Relaxed structures from a DFT study of Al on Sc's site next to a vacancy of Sc in Sc2O3 (Ia-3)

They can include metastable forms, forms that only their symmetry keeps from distorting, and reference structures, such as a clean host or a free molecule. Many lattices were held, and may come from another functional. Learned potentials proposed many of the starting structures, and made any amorphous part.

A supercell with the defect (1 Al, 48 O and 30 Sc atoms, net moment 1 μB), relaxed in r2SCAN:
79
Lattice="0 9.8337 0 0 0 -9.8337 -9.8337 0 0" pbc="T T T"
Sc -2.459 2.099 -9.831
Sc -7.394 2.853 -9.824
Sc -0.092 5.044 -9.769
Sc -7.403 7.676 -9.815
Sc -5.016 0.067 -9.742
O -2.019 8.75 -9.462
O -6.361 1.28 -8.866
O -3.487 3.637 -8.905
O -8.43 6.218 -8.801
O -0.956 1.276 -8.557
O -8.925 3.519 -8.535
O -5.946 8.463 -8.519
O -3.669 0.98 -8.399
O -6.222 3.96 -8.446
O -4.182 6.195 -8.424
O -8.796 8.73 -8.378
O -1.123 6.073 -8.216
Sc -4.914 2.52 -7.7
Al -9.705 7.243 -7.587
Sc -2.767 5.071 -7.459
Sc -7.714 4.894 -7.376
Sc -2.167 0.037 -7.31
Sc -7.075 9.814 -7.337
Sc -0.015 2.471 -7.044
Sc -4.94 7.341 -7.015
O -0.92 8.383 -6.451
O -8.553 0.957 -6.329
O -1.295 3.959 -6.327
O -6.228 5.841 -6.272
O -3.636 8.908 -6.256
O -5.871 1.373 -6.201
O -3.977 3.558 -6.214
O -8.9 6.368 -6.223
O -1.407 1.262 -5.856
O -8.457 3.628 -5.854
O -3.532 6.234 -5.827
O -6.324 8.556 -5.836
Sc -2.434 7.719 -4.95
Sc -9.784 9.818 -4.962
Sc -7.375 2.122 -4.913
Sc -2.457 2.861 -4.93
Sc -4.894 4.902 -4.922
Sc -0.026 4.921 -4.935
Sc -7.379 7.009 -4.923
Sc -4.936 9.832 -4.896
O -3.509 1.299 -4.001
O -6.3 3.615 -3.977
O -1.383 6.232 -4.014
O -8.41 8.554 -3.988
O -8.884 1.377 -3.635
O -0.931 3.553 -3.626
O -8.527 5.834 -3.575
O -5.87 6.302 -3.636
O -1.252 8.913 -3.626
O -6.193 0.945 -3.515
O -3.616 3.957 -3.535
O -3.916 8.465 -3.502
Sc -4.906 2.474 -2.797
Sc -9.813 7.338 -2.829
Sc -2.715 0.086 -2.574
Sc -7.691 9.829 -2.47
Sc -7.05 4.881 -2.447
Sc -2.102 4.999 -2.383
Sc -4.967 7.262 -2.164
Sc -9.827 2.524 -2.112
O -3.729 5.856 -1.513
O -1.247 0.977 -1.438
O -8.54 3.978 -1.364
O -0.732 6.191 -1.415
O -6.099 8.881 -1.363
O -3.958 1.295 -1.29
O -5.856 3.491 -1.289
O -8.842 8.456 -1.303
O -8.433 1.273 -0.928
O -1.403 3.634 -0.898
O -6.372 6.187 -0.948
O -3.02 8.756 -0.508
Sc -9.784 0.015 -0.082
Sc -4.844 4.967 -0.009

A supercell with the defect (1 Al, 48 O and 30 Sc atoms, net moment 1 μB), relaxed in HSE06:
79
Lattice="0 9.8337 0 0 0 -9.8337 -9.8337 0 0" pbc="T T T"
Sc -2.459 2.104 -9.831
Sc -7.393 2.854 -9.824
Sc -0.089 5.044 -9.774
Sc -7.402 7.676 -9.815
Sc -5.019 0.072 -9.74
O -2.024 8.754 -9.468
O -6.361 1.28 -8.862
O -3.487 3.637 -8.901
O -8.425 6.214 -8.811
O -0.959 1.273 -8.557
O -8.924 3.522 -8.537
O -5.946 8.468 -8.517
O -3.67 0.983 -8.399
O -6.224 3.954 -8.446
O -4.188 6.185 -8.414
O -8.796 8.729 -8.383
O -1.117 6.063 -8.214
Sc -4.914 2.522 -7.697
Al -9.708 7.239 -7.587
Sc -2.767 5.071 -7.455
Sc -7.713 4.896 -7.38
Sc -2.168 0.041 -7.305
Sc -7.073 9.816 -7.333
Sc -0.013 2.472 -7.046
Sc -4.94 7.34 -7.014
O -0.926 8.386 -6.45
O -8.553 0.959 -6.327
O -1.295 3.954 -6.322
O -6.231 5.844 -6.27
O -3.635 8.908 -6.251
O -5.873 1.372 -6.199
O -3.976 3.559 -6.213
O -8.896 6.366 -6.226
O -1.405 1.264 -5.859
O -8.457 3.628 -5.86
O -3.536 6.236 -5.826
O -6.32 8.556 -5.836
Sc -9.785 9.821 -4.96
Sc -4.935 0 -4.895
Sc -7.375 2.124 -4.913
Sc -2.458 2.863 -4.929
Sc -4.898 4.902 -4.922
Sc -0.025 4.92 -4.935
Sc -7.38 7.011 -4.925
Sc -2.436 7.718 -4.948
O -3.509 1.3 -3.997
O -6.301 3.615 -3.972
O -1.381 6.234 -4.017
O -8.413 8.554 -3.987
O -8.88 1.376 -3.635
O -0.933 3.554 -3.627
O -8.526 5.838 -3.582
O -5.875 6.299 -3.64
O -1.255 8.914 -3.629
O -6.192 0.947 -3.516
O -3.617 3.954 -3.54
O -3.914 8.468 -3.495
Sc -4.907 2.475 -2.794
Sc -9.813 7.337 -2.831
Sc -2.715 0.09 -2.576
Sc -7.69 9.83 -2.471
Sc -7.054 4.881 -2.448
Sc -2.104 4.999 -2.384
Sc -4.972 7.254 -2.169
Sc -9.828 2.524 -2.114
O -3.732 5.856 -1.515
O -1.246 0.979 -1.437
O -8.538 3.969 -1.368
O -0.725 6.18 -1.426
O -6.098 8.877 -1.357
O -3.955 1.296 -1.29
O -5.858 3.494 -1.288
O -8.84 8.461 -1.304
O -6.372 6.189 -0.955
O -8.431 1.273 -0.931
O -1.404 3.633 -0.903
O -3.005 8.761 -0.496
Sc -9.779 0.021 -0.083
Sc -4.844 4.968 -0.008

A supercell with the defect (1 Al, 48 O and 30 Sc atoms, net moment 1 μB), relaxed in PBEsol:
79
Lattice="0 9.8337 0 0 0 -9.8337 -9.8337 0 0" pbc="T T T"
Sc -2.459 2.097 -9.831
Sc -7.393 2.855 -9.825
Sc -0.09 5.037 -9.772
Sc -7.399 7.685 -9.818
Sc -5.016 0.069 -9.739
O -2.003 8.787 -9.452
O -6.358 1.282 -8.86
O -3.491 3.639 -8.905
O -8.432 6.218 -8.807
O -0.956 1.286 -8.557
O -8.922 3.522 -8.535
O -6.224 3.956 -8.45
O -5.944 8.467 -8.517
O -3.669 0.99 -8.399
O -4.197 6.182 -8.415
O -8.788 8.739 -8.385
O -1.13 6.056 -8.218
Sc -4.915 2.521 -7.704
Al -9.705 7.241 -7.593
Sc -2.781 5.064 -7.455
Sc -7.717 4.892 -7.379
Sc -2.165 0.044 -7.309
Sc -7.068 9.816 -7.333
Sc -0.012 2.474 -7.037
Sc -4.941 7.339 -7.006
O -0.923 8.391 -6.446
O -8.552 0.959 -6.324
O -1.295 3.954 -6.319
O -6.228 5.839 -6.27
O -3.636 8.909 -6.256
O -5.871 1.369 -6.199
O -3.975 3.56 -6.216
O -8.896 6.357 -6.22
O -1.404 1.263 -5.856
O -8.456 3.626 -5.857
O -3.536 6.235 -5.826
O -6.322 8.554 -5.835
Sc -9.784 9.819 -4.96
Sc -7.374 2.115 -4.913
Sc -2.457 2.864 -4.929
Sc -4.895 4.899 -4.923
Sc -0.025 4.917 -4.934
Sc -7.38 7.003 -4.924
Sc -2.435 7.726 -4.949
Sc -4.935 9.831 -4.896
O -3.511 1.299 -3.999
O -6.299 3.613 -3.975
O -1.38 6.233 -4.017
O -8.412 8.552 -3.989
O -8.881 1.373 -3.635
O -0.934 3.554 -3.624
O -8.527 5.833 -3.578
O -5.874 6.294 -3.638
O -1.253 8.913 -3.625
O -6.192 0.945 -3.518
O -3.618 3.953 -3.541
O -3.914 8.467 -3.503
Sc -4.908 2.475 -2.803
Sc -9.811 7.335 -2.839
Sc -2.719 0.089 -2.572
Sc -7.696 9.829 -2.472
Sc -7.048 4.878 -2.446
Sc -2.094 4.997 -2.386
Sc -4.973 7.255 -2.169
Sc -9.828 2.524 -2.108
O -3.731 5.854 -1.518
O -1.247 0.984 -1.437
O -8.54 3.973 -1.364
O -0.72 6.178 -1.426
O -6.098 8.878 -1.36
O -3.958 1.302 -1.289
O -5.86 3.493 -1.292
O -8.839 8.46 -1.306
O -6.372 6.187 -0.953
O -8.434 1.274 -0.933
O -1.403 3.635 -0.901
O -3.014 8.799 -0.492
Sc -9.782 0.02 -0.083
Sc -4.846 4.964 -0.011

A supercell with the defect (1 Al, 48 O and 30 Sc atoms, net moment 1 μB), relaxed in RPBE:
79
Lattice="0 9.8337 0 0 0 -9.8337 -9.8337 0 0" pbc="T T T"
Sc -2.459 2.099 -9.831
Sc -7.395 2.854 -9.824
Sc -0.103 5.051 -9.772
Sc -7.399 7.676 -9.818
Sc -5.012 0.06 -9.738
O -2.01 8.703 -9.454
O -6.369 1.274 -8.867
O -3.475 3.645 -8.903
O -8.431 6.218 -8.809
O -0.952 1.28 -8.563
O -8.935 3.517 -8.544
O -5.944 8.452 -8.521
O -3.67 0.98 -8.392
O -6.22 3.964 -8.44
O -4.168 6.221 -8.443
O -8.798 8.743 -8.369
O -1.14 6.092 -8.228
Sc -4.915 2.519 -7.698
Al -9.708 7.251 -7.59
Sc -2.767 5.079 -7.464
Sc -7.716 4.894 -7.378
Sc -2.163 0.029 -7.318
Sc -7.08 9.811 -7.34
Sc -0.017 2.472 -7.048
Sc -4.937 7.342 -7.017
O -0.921 8.381 -6.441
O -8.559 0.957 -6.338
O -1.293 3.965 -6.341
O -6.223 5.835 -6.28
O -3.641 8.909 -6.27
O -5.867 1.378 -6.198
O -3.981 3.549 -6.208
O -8.904 6.373 -6.218
O -1.418 1.258 -5.856
O -8.449 3.631 -5.854
O -3.524 6.23 -5.826
O -6.331 8.558 -5.833
Sc -2.434 7.723 -4.951
Sc -9.785 9.818 -4.962
Sc -7.375 2.121 -4.914
Sc -2.457 2.86 -4.931
Sc -4.893 4.901 -4.92
Sc -0.026 4.919 -4.936
Sc -7.378 7.008 -4.921
Sc -4.935 9.83 -4.897
O -3.499 1.294 -4.001
O -6.307 3.619 -3.978
O -1.392 6.227 -4.017
O -8.402 8.557 -3.992
O -8.887 1.384 -3.638
O -0.927 3.543 -3.632
O -8.531 5.83 -3.566
O -5.863 6.311 -3.636
O -1.248 8.914 -3.614
O -6.187 0.941 -3.507
O -3.618 3.961 -3.523
O -3.915 8.455 -3.51
Sc -4.904 2.473 -2.794
Sc -9.816 7.338 -2.829
Sc -2.719 0.078 -2.567
Sc -7.688 9.828 -2.469
Sc -7.047 4.881 -2.445
Sc -2.102 5.004 -2.382
Sc -4.958 7.267 -2.158
Sc -9.827 2.523 -2.112
O -3.715 5.868 -1.503
O -1.245 0.973 -1.444
O -8.545 3.983 -1.371
O -0.751 6.216 -1.399
O -6.09 8.885 -1.37
O -3.96 1.299 -1.283
O -5.848 3.483 -1.282
O -8.84 8.444 -1.302
O -8.426 1.267 -0.923
O -1.412 3.64 -0.898
O -6.374 6.183 -0.941
O -3.027 8.713 -0.508
Sc -9.787 0.006 -0.084
Sc -4.837 4.97 -0.008
